DFT results

Q: What does r2SCAN+rVV10 give for the interface between Pb(111) and C-ended W₂C(110)?
A: The work of separation is 1.48 J/m², the work of adhesion (at most twice the metal's surface energy) is 0.931 J/m², the contact angle is 0 degrees and the spacing is 2.28 Å.